- hexagonal AuN3Ti4 (space group P6_3/mmc), substitutional B impurity at the N site (site 2 of 2), doped with 5.56% boron: DFT (r2SCAN) density of states within about 0.4 eV of the Fermi level 0.439 states/eV per atom
- BiSbTe$_3$ (space group R3m, no. 160): r2SCAN+D3(BJ) lattice constant a 4.337 Å, lattice constant c 31.14 Å
- Ba$_2$CuPt (space group R3m, no. 160): DFT (PBEsol) bulk modulus 20 GPa
- RbAgO2 (space group C2/c), N substituting for O, 1 in 16: BEEF-vdW calculated widest gap near the Fermi level 1.090 eV, calculated gap between filled and empty levels 1.090 eV